DFT results

compound & space group & theory & result & experiment \\
\hline
ZnIn2Te4 & I-4 & r2SCAN+rVV10 & electrons' distance to the next band at their edge 0.40 eV; holes' least distance to the next band, among the states near their edge 0.00 eV; hole mass in the lightest direction 0.48 mₑ; hole mass in the heaviest direction 0.57 mₑ; distance from the holes' edge to the other spin's 0.00 eV; holes' distance to the next band at their edge 0.00 eV & - \\
trigonal GeSi₃O₈ & P3₂21, #154 & r2SCAN meta-GGA & electrons' distance to the next band at their edge 1.50 eV; holes' least distance to the next band, among the states near their edge 0.00 eV; hole mass in the lightest direction 5.34 mₑ; hole mass in the heaviest direction 27.9 mₑ; distance from the holes' edge to the other spin's 0.00 eV; holes' distance to the next band at their edge 0.08 eV & - \\
trigonal ZrMgI₆ & P3̄1c, #163 & r2SCAN+rVV10 & electrons' distance to the next band at their edge 0.04 eV; holes' least distance to the next band, among the states near their edge 0.00 eV; hole mass in the lightest direction 0.69 mₑ; hole mass in the heaviest direction 2.14 mₑ; distance from the holes' edge to the other spin's 0.00 eV; holes' distance to the next band at their edge 0.04 eV & - \\
GaP & - & r2SCAN meta-GGA & electrons' distance to the next band at their edge 0.58 eV; holes' least distance to the next band, among the states near their edge 0.00 eV; hole mass in the lightest direction 0.40 mₑ; hole mass in the heaviest direction 0.40 mₑ; distance from the holes' edge to the other spin's 0.00 eV; holes' distance to the next band at their edge 0.00 eV & hole mass = 0.6 m_e (single value) \\
CaSiO₃-walstromite & - & r2SCAN meta-GGA & electrons' distance to the next band at their edge 1.24 eV; holes' least distance to the next band, among the states near their edge 0.10 eV; hole mass in the lightest direction 1.09 mₑ; distance from the holes' edge to the other spin's 0.00 eV; holes' distance to the next band at their edge 0.33 eV & - \\
triclinic WAs₁₄O₂₄ & P1, #1 & a calculation of effective masses (r2SCAN on HSE06's structure, without spin-orbit coupling) & electrons' distance to the next band at their edge 0.37 eV; holes' least distance to the next band, among the states near their edge 0.01 eV; distance from the holes' edge to the other spin's 0.00 eV; holes' distance to the next band at their edge 0.04 eV & - \\
orthorhombic SnHfO₄ & Cmmm, #65 & r2SCAN+rVV10 & electrons' distance to the next band at their edge 1.99 eV; holes' least distance to the next band, among the states near their edge 0.52 eV; hole mass in the lightest direction 1.70 mₑ; hole mass in the heaviest direction 2.06 mₑ; distance from the holes' edge to the other spin's 0.00 eV; holes' distance to the next band at their edge 0.61 eV & - \\
Sc2GeTe4 & C2/m & r2SCAN meta-GGA & electrons' distance to the next band at their edge 0.55 eV; holes' least distance to the next band, among the states near their edge 0.19 eV; hole mass in the lightest direction 0.34 mₑ; hole mass in the heaviest direction 1.03 mₑ; distance from the holes' edge to the other spin's 0.00 eV; holes' distance to the next band at their edge 0.38 eV & - \\
PbSc2Te4 & Pnma & r2SCAN+rVV10 & electrons' distance to the next band at their edge 0.00 eV; holes' least distance to the next band, among the states near their edge 0.03 eV; hole mass in the lightest direction 0.33 mₑ; hole mass in the heaviest direction 0.84 mₑ; distance from the holes' edge to the other spin's 0.00 eV; holes' distance to the next band at their edge 0.13 eV & - \\
orthorhombic Y₂SrS₄ & Pnma, #62 & r2SCAN+rVV10 & electrons' distance to the next band at their edge 0.55 eV; holes' least distance to the next band, among the states near their edge 0.06 eV; hole mass in the lightest direction 0.49 mₑ; hole mass in the heaviest direction 2.53 mₑ; distance from the holes' edge to the other spin's 0.00 eV; holes' distance to the next band at their edge 0.23 eV & - \\
orthorhombic HfSrO₃ & Pnma, #62 & r2SCAN meta-GGA & electrons' distance to the next band at their edge 0.04 eV; holes' least distance to the next band, among the states near their edge 0.00 eV; hole mass in the lightest direction 3.18 mₑ; hole mass in the heaviest direction 4.07 mₑ; distance from the holes' edge to the other spin's 0.00 eV; holes' distance to the next band at their edge 0.04 eV & - \\
orthorhombic AlCa₃Sb₃ & Pnma, #62 & r2SCAN+rVV10 & electrons' distance to the next band at their edge 0.23 eV; holes' least distance to the next band, among the states near their edge 0.00 eV; hole mass in the lightest direction 0.34 mₑ; hole mass in the heaviest direction 0.65 mₑ; distance from the holes' edge to the other spin's 0.00 eV; holes' distance to the next band at their edge 0.01 eV & - \\
cubic BiNaCs₂Br₆ & Fm3̄m, #225 & r2SCAN+rVV10 & electrons' distance to the next band at their edge 1.19 eV; holes' least distance to the next band, among the states near their edge 0.21 eV; hole mass in the lightest direction 2.35 mₑ; hole mass in the heaviest direction 2.35 mₑ; distance from the holes' edge to the other spin's 0.00 eV; holes' distance to the next band at their edge 0.55 eV & - \\
monoclinic InSb₃Se₆ & P2₁/m, #11 & r2SCAN+rVV10 & electrons' distance to the next band at their edge 0.44 eV; holes' least distance to the next band, among the states near their edge 0.05 eV; hole mass in the lightest direction 1.07 mₑ; hole mass in the heaviest direction 4.07 mₑ; distance from the holes' edge to the other spin's 0.00 eV; holes' distance to the next band at their edge 0.30 eV & - \\
laurionite-type BaOHI & - & r2SCAN meta-GGA & electrons' distance to the next band at their edge 0.13 eV; holes' least distance to the next band, among the states near their edge 0.00 eV; hole mass in the lightest direction 1.55 mₑ; hole mass in the heaviest direction 3.41 mₑ; distance from the holes' edge to the other spin's 0.00 eV; holes' distance to the next band at their edge 0.02 eV & - \\
cubic Cd₇MgTe₈ & F4̄3m, #216 & r2SCAN+rVV10 & electrons' distance to the next band at their edge 0.88 eV; holes' least distance to the next band, among the states near their edge 0.00 eV; hole mass in the lightest direction 0.62 mₑ; hole mass in the heaviest direction 0.62 mₑ; distance from the holes' edge to the other spin's 0.00 eV; holes' distance to the next band at their edge 0.00 eV & - \\
CdTe & - & r2SCAN meta-GGA & electrons' distance to the next band at their edge 3.92 eV; holes' least distance to the next band, among the states near their edge 0.00 eV; hole mass in the lightest direction 0.60 mₑ; hole mass in the heaviest direction 0.60 mₑ; distance from the holes' edge to the other spin's 0.00 eV; holes' distance to the next band at their edge 0.00 eV & hole mass = 0.66 m_e (zincblende, 77 K) \\
rhombohedral Y₂C₃N₆ & R3̄c, #167 & r2SCAN meta-GGA & electrons' distance to the next band at their edge 0.25 eV; holes' least distance to the next band, among the states near their edge 0.00 eV; hole mass in the lightest direction 2.04 mₑ; hole mass in the heaviest direction 3.72 mₑ; distance from the holes' edge to the other spin's 0.00 eV; holes' distance to the next band at their edge 0.06 eV & - \\
hexagonal Sn₃Sr₂O₈ & P6₃mc, #186 & r2SCAN meta-GGA & electrons' distance to the next band at their edge 1.14 eV; holes' least distance to the next band, among the states near their edge 0.00 eV; hole mass in the lightest direction 6.72 mₑ; hole mass in the heaviest direction 15.99 mₑ; distance from the holes' edge to the other spin's 0.00 eV; holes' distance to the next band at their edge 0.06 eV & - \\
monoclinic SiPN₃ & P2₁, #4 & r2SCAN meta-GGA & electrons' distance to the next band at their edge 0.00 eV; holes' least distance to the next band, among the states near their edge 0.10 eV; hole mass in the lightest direction 1.00 mₑ; hole mass in the heaviest direction 5.13 mₑ; distance from the holes' edge to the other spin's 0.00 eV; holes' distance to the next band at their edge 0.48 eV & - \\
tetragonal Sr₄As₂O & I4/mmm, #139 & r2SCAN+rVV10 & electrons' distance to the next band at their edge 0.67 eV; holes' least distance to the next band, among the states near their edge 0.00 eV; hole mass in the lightest direction 0.96 mₑ; hole mass in the heaviest direction 1.08 mₑ; distance from the holes' edge to the other spin's 0.00 eV; holes' distance to the next band at their edge 0.02 eV & - \\
Ba8In8O19 & Cm & r2SCAN meta-GGA & electrons' distance to the next band at their edge 0.96 eV; holes' least distance to the next band, among the states near their edge 0.02 eV; hole mass in the lightest direction 6.15 mₑ; hole mass in the heaviest direction 29.41 mₑ; distance from the holes' edge to the other spin's 0.00 eV; holes' distance to the next band at their edge 0.11 eV & - \\
γ-In2Se3 & P61 & r2SCAN+rVV10 & electrons' distance to the next band at their edge 0.60 eV; holes' least distance to the next band, among the states near their edge 0.00 eV; hole mass in the lightest direction 1.60 mₑ; hole mass in the heaviest direction 2.49 mₑ; distance from the holes' edge to the other spin's 0.00 eV; holes' distance to the next band at their edge 0.15 eV & - \\
hexagonal Ga₄Se₃S & P6₃mc, #186 & r2SCAN+rVV10 & electrons' distance to the next band at their edge 0.13 eV; holes' least distance to the next band, among the states near their edge 0.31 eV; hole mass in the lightest direction 0.17 mₑ; hole mass in the heaviest direction 1.86 mₑ; distance from the holes' edge to the other spin's 0.00 eV; holes' distance to the next band at their edge 0.72 eV & - \\